Simulation summary

## BeCd3Se4 (space group I-42m)
SCAN0 results
theoretical bandgap: 2.9 eV

## TaNb2Ga (space group P4/mmm)
HSE06 results
electronic DOS in a window of about ±0.2 eV centered on the Fermi energy: 0.377 states/eV per atom
Fermi velocity averaged over the Fermi surface: 3.868 10⁵ m/s
modulus of rigidity (Hill average): 85.10 GPa
Young's modulus (Voigt–Reuss–Hill average): 221.4 GPa
elastic stiffness c11: 289.3 GPa
elastic stiffness c12: 156.9 GPa

## Zn2Y6Ga3Si (space group I4mm)
PBEsol results
heat of formation: -0.6 eV atom⁻¹

## Cu4TiTe4 (space group I-42m)
r2SCAN results
average volume per atom: 24 Å^3/atom

## PtSBr2 (space group P21/m), +1% biaxial strain in the (100) plane
LDA results
lowest zone-centre optic mode frequency (negative when imaginary): 49.19 1/cm

## antiperovskite Ca3NSb, external pressure of 1.5 GPa
PET-OMAD-S+D3(BJ) (machine-learned potential) results
average κL at 300 K: 7.642 W/m-K
average lattice thermal conductivity of the isotopically pure crystal at 300 K: 7.805 W/m-K

## CrIr3 (space group Pm-3m), biaxially strained by +1.5% in the (110) plane, cell otherwise fixed
r2SCAN results
lowest zone-centre optic mode frequency (negative when imaginary): 116.9 1/cm

## TiMo (space group Fd-3m)
r2SCAN-L results
average volume per atom: 16 Å^3/atom

## AgIrZn2 (space group I-4m2)
r2SCAN+SOC results
average volume per atom: 15 Å^3/atom

## Hg7Se6Te (space group R3m)
LDA results
remark: doubtful: it includes the strain energy of another functional's geometry
heat of formation: -0.2 eV atom⁻¹

## TaHf2S2Se4 (space group P3m1)
rVV10 results
lowest zone-centre optic mode frequency (negative when imaginary): 19.43 1/cm

## Ga6Se5S (space group P3m1)
M11 results
theoretical direct gap Eg,dir: 6.234 eV